polar orthorhombic (Pca21) Hf0.5Zr0.5O2 with Na on 6.25% of the cation sites and compensating vacancies on 4.69% of the O sites, zero external stress, random alloy modelled by one Hf15Zr15Na2O61 SQS by r²SCAN+rVV10 (remark: linear only in small fields) → mean static dielectric constant at fixed strain 27.1, static dielectric tensor component ε11 at fixed strain, with 1 along the long axis a 20.9, low-frequency dielectric constant along [010], clamped cell 23.8, static k value along the polar c axis at fixed strain 36.6
tetragonal P42/nmc Hf0.5Zr0.5O2 with La and P substituting 9.38% and 9.38% of the cations, respectively, zero external stress, random alloy modelled by one Hf13Zr13La3P3O64 SQS by PBEsol (remark: the same calculation in r2SCAN+rVV10 missed its lab check; the tetragonal cell is distorted, and is tetragonal only on average) → mean static dielectric constant at fixed strain 36.4, lowest eigenvalue of the clamped static dielectric tensor 29.4, intermediate principal static κ at fixed strain 33.3, largest principal static dielectric constant at fixed strain 46.6
Na/F co-doped CaTiO3 perovskite (1 Na replacing Ca and 1 F replacing O per 8 f.u.), lowest-energy configuration found, zero stress, space group Pm, pseudocubic axes a ≤ b ≤ c, single-domain response at 0 K and constant strain by PBEsol (remark: the same calculation in r2SCAN+rVV10 missed its lab check; the perovskite cell's tilts and polarity may come from its cation order; functionals disagree over twofold along one direction; the cell is polar, so this may be a frozen ferroelectric's response; r2SCAN+rVV10 overestimates undoped CaTiO3's permittivity) → average static dielectric constant 210, total (electronic + ionic) dielectric constant along a 229, static εr along b 337, static permittivity parallel to the c axis 65.5
polar orthorhombic (Pca21) ZrO2 with Ho on 18.8% of the cation sites and compensating vacancies on 4.69% of the O sites, zero external stress, random alloy modelled by one Zr26Ho6O61 SQS by PBEsol (remark: the polar phase is strongly distorted; a more distorted form of the stress-free polar phase is lower) → mean static dielectric constant at fixed strain 30.1, static dielectric tensor component ε11 at fixed strain, with 1 along the long axis a 23.9, low-frequency dielectric constant along [010], clamped cell 28.3, static k value along the polar c axis at fixed strain 38.2
Al_Mg + V_Mg co-doped rocksalt MgO (4 and 2 per 16 f.u.), lowest-energy ordering found, stress-free, C2/m symmetry, pseudocubic a ≤ b ≤ c, single-domain clamped crystal at 0 K by r²SCAN+rVV10 with PBEsol's Born charges and ε∞ (remark: this method missed its lab check; r2SCAN+rVV10 misses the rise in permittivity seen in real (Be,Mg)O films) → average static dielectric constant 16.5, total (electronic + ionic) dielectric constant along a 30.1, static εr along b 9.43, static permittivity parallel to the c axis 9.88
t-Hf0.75Zr0.25O2:Ca (P42/nmc) with 6.25% Ca on the cation sublattice and 3.12% charge-compensating V_O on the O sublattice, zero external stress, random alloy modelled by one Hf23Zr7Ca2O62 SQS by LDA (remark: the same calculation in r2SCAN+rVV10 missed its lab check; the tetragonal cell is distorted, and is tetragonal only on average; linear only in small fields) → mean static dielectric constant at fixed strain 34.5, lowest eigenvalue of the clamped static dielectric tensor 25.1, intermediate principal static κ at fixed strain 33.9, largest principal static dielectric constant at fixed strain 44.4
monoclinic (P21/c) Hf0.5Zr0.5O2 with La on 12.5% of the cation sites and F on 6.25% of the anion sites, stress-free, one quasi-random Hf14Zr14La4O60F4 cell by r²SCAN+rVV10 → mean static dielectric constant at fixed strain 19.7, lowest eigenvalue of the clamped static dielectric tensor 17.5, intermediate principal static κ at fixed strain 19.5, largest principal static dielectric constant at fixed strain 22.2
La,W-codoped polar orthorhombic ZrO2 (Pca2₁) with 12.5% La and 6.25% W on the cation sites, zero external stress, random alloy modelled by one Zr26La4W2O64 SQS by LDA → mean static dielectric constant at fixed strain 31.4, static dielectric tensor component ε11 at fixed strain, with 1 along the long axis a 23.3, low-frequency dielectric constant along [010], clamped cell 34.3, static k value along the polar c axis at fixed strain 36.4